{"formula": "InGaZnO4 with an amorphous structure", "case": "metal with a share of the trapped electrons at interstitial H (charge -1; with two electrons trapped on metals)", "xc": "LAK on r2SCAN geometries", "remark": "such values missed their lab check, which had only other elements; a learned potential made the glass; some sites may ionize in a larger cell; some sites aren't minima in HSE06; most sites include a lasting rearrangement of the glass; most sites are probably less stable than at charge +1", "¹¹⁵In NMR quadrupolar coupling magnitude abs(C_Q), averaged over 67 In sites [MHz]": 275, "smallest absolute ¹¹⁵In quadrupole coupling constant C_Q among 67 sites where the atom is In [MHz]": 126, "¹¹⁵In nuclear quadrupole coupling constant C_Q (absolute value, maximum over 67 indium sites) [MHz]": 488, "spread (1 s.d.) in the absolute value of the nuclear quadrupole coupling constant C_Q of ¹¹⁵In among 67 sites where the atom is indium [MHz]": 84, "mean magnitude of the ¹¹⁵In quadrupolar coupling constant C_Q over the 3 sites coordinated by 2 O [MHz]": 327, "mean magnitude of the ¹¹⁵In quadrupolar coupling constant C_Q over the 18 sites coordinated by 3 O [MHz]": 312}